Simulation summary

## isolated Se⁰–Sr⁰ atom pair, lowest electronic state found, relative to the separated-atom limit
scalar-relativistic r²SCAN results
remark: not checked against measurements
interaction energy at a separation of 2.2 Å: -2.427 eV
interaction energy at a separation of 2.4 Å: -3.452 eV

## isolated B⁰–I⁰ atom pair, lowest electronic state found, relative to the separated-atom limit
scalar-relativistic MP2 results
remark: not checked against measurements
interaction energy at a separation of 0.5 Å: 600.6 eV
interaction energy at a separation of 0.6 Å: 350.7 eV
interaction energy at a separation of 0.7 Å: 212.9 eV
interaction energy at a separation of 0.8 Å: 135.3 eV
interaction energy at a separation of 0.9 Å: 89.12 eV
interaction energy at a separation of 1 Å: 58.97 eV